Computed values

Compound, Symmetry, System, Theory, Result
TiCoNi2Ge2, P4mm, -, DFT-PBEsol, transverse speed of sound in a polycrystal 2.365 km/s; elastic Debye temperature 338.7 K
MnGeSe4, C2/m, FM spin arrangement, DFT (LDA), calculated band gap 0.00 eV